DFT results

According to r2SCAN meta-GGA, intermetallic MgZr5Ru4 (P4/mmm) has an interband imaginary permittivity ε″ at 0.5 eV of 64, an interband imaginary permittivity ε″ at 0.75 eV of 49, an interband imaginary permittivity ε″ at 1 eV of 40, an interband imaginary permittivity ε″ at 1.25 eV of 31, an interband imaginary permittivity ε″ at 1.5 eV of 33 and an interband imaginary permittivity ε″ at 2 eV of 23.

At the r2SCAN meta-GGA level, CaAu4In (Cmcm) shows an interband imaginary permittivity ε″ at 3 eV of 7.0 and an interband imaginary permittivity ε″ at 5 eV of 4.6.

At the r2SCAN meta-GGA level, yttrium iridium germanide (YIrGe2) (Immm) shows an interband imaginary permittivity ε″ at 3 eV of 14 and an interband imaginary permittivity ε″ at 5 eV of 10.

At the r2SCAN meta-GGA level, intermetallic TaNbAuZn (Cmm2) shows an interband imaginary permittivity ε″ at 3 eV of 16 and an interband imaginary permittivity ε″ at 5 eV of 12.

At the r2SCAN meta-GGA level, scandium rhenium boride (Sc2ReB6) (Pbam) shows an interband imaginary permittivity ε″ at 3 eV of 15 and an interband imaginary permittivity ε″ at 5 eV of 9.2.

According to r2SCAN+rVV10, Ba2PtSi (R3m) has an interband imaginary permittivity ε″ at 3 eV of 3.5 and an interband imaginary permittivity ε″ at 5 eV of 4.8.

According to r2SCAN meta-GGA, intermetallic ScGa6Al (P4/mmm) has an interband imaginary permittivity ε″ at 0.5 eV of 156, an interband imaginary permittivity ε″ at 0.75 eV of 128, an interband imaginary permittivity ε″ at 1 eV of 105, an interband imaginary permittivity ε″ at 1.25 eV of 78, an interband imaginary permittivity ε″ at 1.5 eV of 63 and an interband imaginary permittivity ε″ at 2 eV of 34.

At the r2SCAN meta-GGA level, intermetallic CaPtAuAl5 (Imm2) shows an interband imaginary permittivity ε″ at 3 eV of 17 and an interband imaginary permittivity ε″ at 5 eV of 5.4.

At the r2SCAN meta-GGA level, LaPd2Zn9 (I41/amd) shows an interband imaginary permittivity ε″ at 3 eV of 11 and an interband imaginary permittivity ε″ at 5 eV of 5.9.

According to r2SCAN meta-GGA, Sr3Pt3Al (Cmcm) has an interband imaginary permittivity ε″ at 3 eV of 7.0 and an interband imaginary permittivity ε″ at 5 eV of 5.0.

At the r2SCAN meta-GGA level, intermetallic LaScAu4 (P4/mmm) shows an interband imaginary permittivity ε″ at 3 eV of 9.4 and an interband imaginary permittivity ε″ at 5 eV of 12.

At the r2SCAN meta-GGA level, Y3ScRh8 (R3m) shows an interband imaginary permittivity ε″ at 0.5 eV of 86, an interband imaginary permittivity ε″ at 0.75 eV of 70, an interband imaginary permittivity ε″ at 1 eV of 61, an interband imaginary permittivity ε″ at 1.25 eV of 48, an interband imaginary permittivity ε″ at 1.5 eV of 49 and an interband imaginary permittivity ε″ at 2 eV of 29.

According to r2SCAN meta-GGA, intermetallic Co2Pd (I4/mmm) has an interband imaginary permittivity ε″ at 0.5 eV of 65, an interband imaginary permittivity ε″ at 0.75 eV of 55, an interband imaginary permittivity ε″ at 1 eV of 37, an interband imaginary permittivity ε″ at 1.25 eV of 31, an interband imaginary permittivity ε″ at 1.5 eV of 29 and an interband imaginary permittivity ε″ at 2 eV of 21.

According to r2SCAN meta-GGA, intermetallic Co2Ni9Ga (P4/mmm) has an interband imaginary permittivity ε″ at 0.5 eV of 115, an interband imaginary permittivity ε″ at 0.75 eV of 59, an interband imaginary permittivity ε″ at 1 eV of 60, an interband imaginary permittivity ε″ at 1.25 eV of 40, an interband imaginary permittivity ε″ at 1.5 eV of 32 and an interband imaginary permittivity ε″ at 2 eV of 23.

At the r2SCAN meta-GGA level, intermetallic Ca3Ni4In7 (C2/m) shows an interband imaginary permittivity ε″ at 3 eV of 9.5 and an interband imaginary permittivity ε″ at 5 eV of 5.6.

At the r2SCAN+rVV10 level, gallium bismuth arsenide (Ga4BiAs3) (Amm2) shows an interband imaginary permittivity ε″ at 0.5 eV of 1.5, an interband imaginary permittivity ε″ at 0.75 eV of 2.0, an interband imaginary permittivity ε″ at 1 eV of 2.4, an interband imaginary permittivity ε″ at 1.25 eV of 2.9, an interband imaginary permittivity ε″ at 1.5 eV of 4.2 and an interband imaginary permittivity ε″ at 2 eV of 11.

According to r2SCAN meta-GGA, intermetallic MgCuAl (Imma) has an interband imaginary permittivity ε″ at 0.5 eV of 38, an interband imaginary permittivity ε″ at 0.75 eV of 58, an interband imaginary permittivity ε″ at 1 eV of 64, an interband imaginary permittivity ε″ at 1.25 eV of 50, an interband imaginary permittivity ε″ at 1.5 eV of 51 and an interband imaginary permittivity ε″ at 2 eV of 32.

At the r2SCAN meta-GGA level, Ag4SbSe5 (I4/m) shows an interband imaginary permittivity ε″ at 0.5 eV of 94, an interband imaginary permittivity ε″ at 0.75 eV of 43, an interband imaginary permittivity ε″ at 1 eV of 17, an interband imaginary permittivity ε″ at 1.25 eV of 9.8, an interband imaginary permittivity ε″ at 1.5 eV of 9.5 and an interband imaginary permittivity ε″ at 2 eV of 6.7.

According to r2SCAN meta-GGA, Cu15ZnAl4 (P4/mmm) has an interband imaginary permittivity ε″ at 3 eV of 12 and an interband imaginary permittivity ε″ at 5 eV of 6.5.

According to r2SCAN meta-GGA, YIr3Zn2 (P6/mmm) has an interband imaginary permittivity ε″ at 0.5 eV of 66, an interband imaginary permittivity ε″ at 0.75 eV of 49, an interband imaginary permittivity ε″ at 1 eV of 46, an interband imaginary permittivity ε″ at 1.25 eV of 48, an interband imaginary permittivity ε″ at 1.5 eV of 43 and an interband imaginary permittivity ε″ at 2 eV of 19.

According to r2SCAN meta-GGA, intermetallic Mg3RhGa (Pmmn) has an interband imaginary permittivity ε″ at 0.5 eV of 50, an interband imaginary permittivity ε″ at 0.75 eV of 29, an interband imaginary permittivity ε″ at 1 eV of 18, an interband imaginary permittivity ε″ at 1.25 eV of 17, an interband imaginary permittivity ε″ at 1.5 eV of 16 and an interband imaginary permittivity ε″ at 2 eV of 16.

According to r2SCAN meta-GGA, calcium yttrium palladium germanide (CaYPd5Ge2) (P4/mmm) has an interband imaginary permittivity ε″ at 3 eV of 10 and an interband imaginary permittivity ε″ at 5 eV of 5.5.

According to r2SCAN meta-GGA, HfTaW14 (Cmmm) has an interband imaginary permittivity ε″ at 3 eV of 20 and an interband imaginary permittivity ε″ at 5 eV of 20.

At the r2SCAN+rVV10 level, ordered Hg0.8Cd0.2Se (I-4m2) shows an interband imaginary permittivity ε″ at 3 eV of 6.5 and an interband imaginary permittivity ε″ at 5 eV of 6.3.